We ran BEEF-vdW, on RPBE's structures on a (1 1 1)-oriented surface of niobium silicide (NbSi) (space group Cmcm) and found that its H adsorption energy (BEEF-vdW) is 0.11 eV. When a (2 0 1)-oriented surface of strontium magnesium cadmium phosphide (SrMgCdP2) (space group Cm) is calculated with DFT (PBEsol), the γ_surf is 0.57 J/m^2. When the (0001) surface of Na2Sn(OH)6 (space group R-3) is calculated with r2SCAN meta-GGA, the IP is 5.76 eV. We ran HSE06 hybrid DFT on KTl3In4Te8 (space group P422) and found that its calculated bandgap is 1.52 eV. We ran r2SCAN meta-GGA on a neutral Se vacancy (V_Se) in potassium palladium selenide (KPdSe) (space group P2_1/c) and found that its vacancy-induced change in total magnetic moment is 0.00 μB. When η-AuSn4 (space group Ccce) is calculated with HSE06 hybrid DFT, the calculated bandgap is 0.00 eV. We ran HSE06 hybrid DFT on PbGeO4 (space group I4_1/a) and found that its calculated smallest direct band-gap energy Eg,dir is 1.17 eV. When intermetallic WNi2 (space group Immm) (no spin) is calculated with r2SCAN meta-GGA, the ΔHf is -0.04 eV/atom.